Computed values

Formula & Symmetry & System & Method & Remark & Result \\
\hline
Si-terminated CoSi$_{2}$(111) with an adlayer of N atoms & - & supercell area of 1.12 nm² & rev-vdW-DF2 & the surface itself rearranges; at best metastable in rev-vdW-DF2; lies above a mixture of thinner and denser layers in rev-vdW-DF2 & eΦ at an adsorbate coverage of 5.4 per nm² 5.10 eV; Δq$_{Bader}$ per adsorbate (mean, negative for electron gain) at 5.4 nm⁻² -1.95 e \\
dissociative electron capture by gaseous RuFCl2 to give RuCl2 + F⁻ & - & - & B2GP-PLYP-D3(BJ)//ωB97X-D3(BJ) & not checked against measurements; an electronic state is unsure & thermochemical threshold E$_{th}$(0 K) -0.12 eV \\
clean Cu(100) single-crystal surface & - & ordered monolayer of the carboxylic acid C9H18O2 (R-COOH → RCOO* + ½ H2, R = octyl), molecular coverage 4.51 nm⁻², 2 per periodic cell & BEEF-vdW on rev-vdW-DF2 geometries & not checked against measurements & ΔE$_{rxn}$ per molecule (vs uncoated surface + gas, negative if favourable) -1.14 eV; Φ$_{bare}$ 4.73 eV \\
gas-phase reaction CH3CHCHN(CH3)CH3 → CH3CHCHNCH3 + CH3 & - & - & a collision-limit estimate on r2SCAN-D4//PBE0-D3(BJ) with Lindemann falloff & not checked against measurements & log k upper limit (base 10, k in s⁻¹) at 300 °C and 100 Pa N$_{2}$ -2.7 \\
Si4O5N2 on Si(001) & - & Si dangling bond (backed by three Si, a centre of the Pb family) with added H near the interface, 0.9 Å into the Si from interface 1 & HSE & one site in one model; a lower structure may be missing; this method missed its lab check & binding energy E$_{b}$ referenced to an isolated H atom, positive for a bound state, with the defect charge unchanged at 0 3.19 eV; hydrogen binding energy referenced to the free atom for a Fermi level at the silicon valence band edge (positive when bound) 3.19 eV; E$_{b}$ vs. free H atom (E$_{F}$ at Si midgap, positive if bound) 3.19 eV; energy required to remove H as a free atom with E$_{F}$ at the bottom of the Si conduction band 3.15 eV \\
Pca2₁ Hf$_{0.5}$Zr$_{0.5}$O$_{2}$ with 6.25% Y on cation sites, compensated by vacancies on 1.56% of O sites & - & Hf$_{15}$Zr$_{15}$Y$_{2}$O$_{63}$ SQS (one configuration), (111) film, in-plane strain -1% biaxial, single domain, long axis labelled 1, polarization axis labelled 3 with its sense taken from the fluorite parent & r2SCAN+rVV10 & not checked against measurements & C$_{11}$ 397 GPa; C$_{22}$ 394 GPa; C$_{33}$ 386 GPa; C$_{23}$ 133 GPa; C$_{13}$ 129 GPa; C$_{12}$ 165 GPa \\
Sb_2 cluster on monolayer WS$_{2}$ & - & non-reacted adsorption configuration & GGA-PBEsol & the same calculation in r2SCAN+rVV10 missed its lab check & energy of the heaped or upright form less the flat-lying form 0.02 eV \\
an isolated pair of neutral Y and Re atoms & - & lowest electronic state found, relative to the separate atoms & scalar-relativistic ωB97M-V & not checked against measurements; lacks spin-orbit coupling, which matters here & two-body interaction energy at 1.1 Å separation 136.8 eV; two-body interaction energy at 1.2 Å separation 84.21 eV; two-body interaction energy at 1.3 Å separation 51.45 eV; two-body interaction energy at 1.4 Å separation 30.85 eV; two-body interaction energy at 1.5 Å separation 17.98 eV; two-body interaction energy at 1.6 Å separation 10.12 eV \\
silicon-substituted P21/c ZrO$_{2}$ (6.25% of cation sites) with the dopants filling adjacent cation planes in turn, the planes stacked along the polar phase's b axis & - & no external stress, supercell composition Zr$_{30}$Si$_{2}$O$_{64}$ & r²SCAN & not checked against measurements; the monoclinic phase is strongly distorted & ε$_{∞}$ (mean) 4.75 \\
Ge (Fd-3m) with Te on 0.781% of the Ge sites (3.4×10²⁰ cm⁻³) & - & periodic array of neutral dopants, at the undoped r2SCAN lattice, no spin-orbit coupling, conduction band edge taken at L & HSE06 on r2SCAN geometries & this method missed its lab check; the band is ill-defined, so it's taken as rigid; dopant states pin the Fermi level, so the carrier count is an estimate & Fermi level position above the VBM 1.067 eV; optical band gap widening 0.388 eV \\
Cl-Si(100) surface (2×1, 1 Cl on each dimer atom) & - & etch step (*Si)2(*SiCl)Si• + CCl4(g) → (*Si)2(*SiCl)SiCl + CCl3(g) (the dangling bond taking Cl from CCl4), cell area 1.18 nm² & r2SCAN+rVV10 & - & interatomic distance between the newly bonded Si and Cl atoms in the product 2.06 Å \\
the gas-phase ion-pair formation e⁻ + AsFBr → AsF⁺ + Br⁻ + e⁻ & - & - & PBE0-D3(BJ)//ωB97X-D3(BJ) & not checked against measurements & thermochemical threshold E$_{th}$(0 K) 8.95 eV \\
Zr$_{5}$Sn$_{3}$P & P6$_{3}$/mcm, #193 & structure optimized with r2SCAN & r²SCAN & - & specific Sharvin conductance, (0001) plane 0.370 ×10¹⁵ S/m²; specific Sharvin conductance, (10$\bar{1}$0) plane 0.242 ×10¹⁵ S/m²; specific Sharvin conductance, (11$\bar{2}$0) plane 0.246 ×10¹⁵ S/m²; specific Sharvin conductance, (10$\bar{1}$1) plane 0.340 ×10¹⁵ S/m² \\
gaseous AlH3(OH2) & - & name: aquatrihydridoaluminium & CCSD(T)//ωB97X-D3(BJ) & not checked against measurements; the ion is at best metastable & vertical detachment energy of the anion (weakly bound fragments) 1.43 eV \\
Si(OH)$_{2}$F–CH$_{2}$SiH$_{3}$ in aqueous solution & - & bond at the dash intact, prior to any attack & B3LYP-D4/C-PCM & - & Si(central)–C(leaving) bond length 1.829 Å \\
(0001) face of ruthenium with atomic oxygen adsorbed in one of every four hcp hollows (2×2 periodicity) & - & reaction Ru(dmbd)(CO)3 → Ru(dmbd)(CO)2* + CO* (Ru(dmbd)(CO)3 = tricarbonyl(2,3-dimethylbutadiene)ruthenium), surface cell area 1.01 nm² & RPBE//r2SCAN+rVV10 & not checked against measurements & final-state energy with products adsorbed, relative to reactants at infinite separation -0.52 eV \\
otherwise H-covered Si0.5Ge0.5(001)-2×1, strained to the lattice of Si (−2.0%) & - & reaction Si2H6(g) → SiH3* + SiH3* (dissociative adsorption) at the two atoms of one dimer (bare Ge and bare Ge), 2.36 nm² cell & rev-vdW-DF2//r2SCAN+rVV10 & r2SCAN+rVV10 missed its lab check on barriers; one random arrangement of the alloy & activation energy with respect to the adsorbed reactant 0.48 eV; apparent activation energy (TS relative to the separated reactants) 0.07 eV; reverse activation barrier E$_{a}$(rev) 1.86 eV; overall barrier height, largest energy difference between any state and a later, higher one 0.48 eV \\
V_O near the SiO$_{2}$/GaN interface on the polar faces of GaN & - & 0.7 Å into the amorphous SiO2 from interface 1, the Ga face, (0001), of GaN against SiO2, total charge 0, reaction: the O vacancy + H2 → 2 H on its cations & r2SCAN + harmonic transition-state theory & one path at one site in one model; only H's modes are counted; no tunnelling; not checked against measurements & forward H/D kinetic isotope effect at 125 °C 2.1; forward H/D kinetic isotope effect at 400 °C 1.9; k$_{H}$/k$_{D}$ for the reverse reaction at 125 °C 1.6; k$_{H}$/k$_{D}$ for the reverse reaction at 400 °C 1.5 \\
Pca2₁ HfO$_{2}$ with In on 12.5% and Nb on 12.5% of the cation sites & - & stress-free, Hf$_{24}$In$_{4}$Nb$_{4}$O$_{64}$ SQS supercell, one configuration & HSE & not checked against measurements & ε$_{∞}$ (mean) 4.57 \\
amorphous In-Ga-O with In:Ga = 1:1 & - & O atom (of those within 4 Å) whose 1s level changes most at interstitial H (charge -1) & HSE06 on r2SCAN geometries & such values missed their lab check; a learned potential made the glass; some sites include a lasting rearrangement of the glass; most sites probably have a lower form & mean absolute nuclear quadrupole coupling constant C_Q of oxygen-17 across 16 sites 4.06 MHz; smallest absolute ¹⁷O NQCC (C_Q) of 16 oxygen sites 1.73 MHz; largest absolute ¹⁷O NQCC (C_Q) of 16 oxygen sites 6.09 MHz; variability (1 SD) in the magnitude of the ¹⁷O QCC (C_Q) across 16 sites 1.37 MHz; mean absolute nuclear quadrupole coupling constant C_Q of oxygen-17 across the 5 sites bonded to 2 indium and 1 gallium neighbours 4.41 MHz; mean absolute nuclear quadrupole coupling constant C_Q of oxygen-17 across the 6 sites bonded to 1 indium and 2 gallium neighbours 5.02 MHz \\
Si–Ca pair (neutral atoms, isolated) & - & head-on impact, CM-frame energies, lowest electronic state obtained & scalar-relativistic Hartree-Fock & not checked against measurements & apsis of the collision at 1 eV 2.169 Å; apsis of the collision at 3 eV 1.996 Å; apsis of the collision at 10 eV 1.602 Å; apsis of the collision at 30 eV 1.261 Å; apsis of the collision at 100 eV 0.960 Å; apsis of the collision at 300 eV 0.670 Å \\
bare TiN(100) surface & - & reaction Ru(EtCp)2 → C14H17Ru* + H* (by C-H scission, on the surface's metal atoms; Ru(EtCp)2 = bis(ethylcyclopentadienyl)ruthenium) at a full inhibitor layer of hexafluoroacetylacetone (enol) (bound by Hhfac → C5HO2F6* + ½ H2; 2.8 per nm²), surface cell area 1.78 nm² & optB88-vdW//r2SCAN+rVV10 & not checked against measurements; from a constrained structure, not a true saddle; its electronic state is in doubt & apparent barrier (transition state vs. separated reactants) 2.71 eV; energy barrier with respect to the adsorbed state 3.56 eV; inhibitor-induced shift in transition-state energy (inhibited minus uninhibited surface, each at its best site) 2.50 eV \\
electron-impact fragmentation of WCl$_{5}$(NCO) gas into the positive ion WCl$_{5}$⁺ and the negative ion NCO⁻ & - & - & r2SCAN-D4//ωB97X-D3(BJ) & not checked against measurements & thermochemical threshold E$_{th}$(0 K) 7.88 eV \\
(110)-oriented rutile TiO$_{2}$ with a bare surface & - & etch step Br2(g) → Br (on 1 O) + Br (on 1 Ti) (Br2 breaking its Br-Br bond), 1.15 nm² supercell & r2SCAN+rVV10 & not checked against measurements; sensitive to the slab's thickness & ΔE$_{ads}$ before reaction (negative if bound) -0.69 eV; product energy with respect to the separated reactants -0.40 eV \\
gaseous CF3CF=CHF & - & name: (Z)-1,2,3,3,3-pentafluoropropene & ωB97X-D3(BJ) & - & shortest C–F bond distance 1.330 Å; maximum C–F bond length 1.340 Å; R_C–H 1.081 Å; shortest bond distance r(C–C) 1.322 Å; greatest internuclear distance between two C atoms bonded to each other 1.504 Å \\
amorphous InGaZnO$_{4}$ generated with a cooling rate of 3 K/ps & - & O atom (bonded to 2 Ga and 2 Zn; 2.72 Å from the defect) at an O vacancy holding one H (charge -1; as H on metal; the missing O was bonded to 2 In, 1 Ga and 1 Zn; nearest metals Zn at 1.7 Å, Ga at 1.7 Å, In at 2.0 Å, In at 2.3 Å and Zn at 3.2 Å) & HSE06 on r2SCAN geometries & such values missed their lab check; a learned potential made the glass; it may ionize in a larger cell; metals trap two of the electrons, and in HSE06 such forms are almost never as stable as charge +1 & oxygen-17 quadrupolar coupling C_Q 3.54 MHz \\
polar o-phase (Pca21) Hf$_{0.5}$Zr$_{0.5}$O$_{2}$ (001) layer between two grounded Si-terminated CoSi$_{2}$ (001) contacts & - & abrupt-interface monodomain model, ordered alloy, film thickness of 16 cation sheets, CoSi$_{2}$ in the fluorite structure epitaxially strained to the film, P vs. cubic fluorite & RPBE on r2SCAN+rVV10 geometries & the same calculation in r2SCAN+rVV10 missed its lab check; the electrode is strained by up to 5.1%; includes any change in the interface's bonding & ΔΦ$_{B}$ for electrons (P away from electrode − P toward electrode) 0.02 eV \\
Cu solute at the Σ19(116)[1$\bar{1}$0] symmetric tilt GB in bcc Mo & - & sitting substitutionally on Mo positions, solute excess counted as 1.63 solute atoms per nm² & r²SCAN & - & nearest-neighbour Cu–Mo spacing (minimum) 2.53 Å; net Bader charge of the Cu solute atom -0.66 e; normal expansion relative to the clean grain boundary -0.16 Å \\
amorphous HfO2 with 6.7 OH per nm², carrying the product of MoF6 → MoF5* + F* (with one of the surface's O pulled off it and onto the Mo in the product's settled form) & - & reaction MoOF5* + H2 → MoHOF4* + HF, 1.19 nm² cell & rev-vdW-DF2//r2SCAN+rVV10 & not checked against measurements; one patch of a glass that a learned potential made; the precursor's own reaction is doubtful & final-state energy with products adsorbed, relative to reactants at infinite separation 0.89 eV; ΔE$_{rxn}$ (separated reactants → separated products) 1.47 eV; ΔE$_{r}$ for non-interacting reactants going to non-interacting products, with the surface annealed 1.31 eV; product desorption energy 0.59 eV \\
CuAu-ordered GaAlAs2 & P-4m2 & Er on Ga's site, an ordered alloy & HSE & - & minimum Er–As interatomic distance in charge state 0 2.71 Å; Er displacement from the ideal lattice site, charge state 0 0.04 Å \\
aqueous [MoCl2(OH)2(H2O)2]⁻ & - & octahedral, quartet & ωB97M-V/SMD//B3LYP-D4 with no outer waters & - & minimum molybdenum–chlorine Wiberg bond index 0.45; highest molybdenum–chlorine Wiberg bond order 0.55; minimum molybdenum–hydroxide Wiberg bond index 0.57; highest Wiberg bond index (WBI) between Mo and a hydroxide ligand 0.61; smallest WBI between Mo and a coordinated water molecule 0.24; WBI_max(Mo–OH₂) 0.26 \\
bare IrO$_{2}$(110) surface & - & etch step CH3Cl(g) → CH3 (on 1 Ir) + Cl (on 1 Ir) (CH3Cl breaking its C-Cl bond), 1.20 nm² supercell & r2SCAN+rVV10 & - & Cl-C separation at the saddle point (bond broken in the reaction) 2.28 Å; ω$_{imag}$ at the TS, lower bound on its absolute value 257 cm^-1 \\